Simulation summary

TiNb₃C₄ (space group #65), dilute limit of Cl doping
functional: r2SCAN meta-GGA
enthalpy of solution of Cl substituting for C: 1.18 eV
heat of solution of chlorine on the carbon sublattice at the solubility limit: 3.10 eV
volume change per Cl atom substituting for C: 11.6 Å3

ZrNbC₂ (space group #166), dilute limit of Cl doping
functional: r2SCAN meta-GGA
enthalpy of solution of Cl substituting for C: 0.70 eV
heat of solution of chlorine on the carbon sublattice at the solubility limit: 3.07 eV
volume change per Cl atom substituting for C: 11.7 Å3

scandium monocarbide (space group #62), dilute limit of Cl doping
functional: r2SCAN meta-GGA
enthalpy of solution of Cl substituting for C: -0.10 eV
heat of solution of chlorine on the carbon sublattice at the solubility limit: 3.84 eV
volume change per Cl atom substituting for C: 11.5 Å3

Hf4NbC5 (space group R-3m), dilute Cl solute
functional: r2SCAN meta-GGA
enthalpy of solution of Cl substituting for C: 0.39 eV
heat of solution of chlorine on the carbon sublattice at the solubility limit: 2.54 eV
volume change per Cl atom substituting for C: 11.9 Å3

Ta2VC2 (space group R-3m), dilute Cl solute
functional: r2SCAN meta-GGA
enthalpy of solution of Cl substituting for C: 2.36 eV
heat of solution of chlorine on the carbon sublattice at the solubility limit: 4.68 eV
volume change per Cl atom substituting for C: 9.4 Å3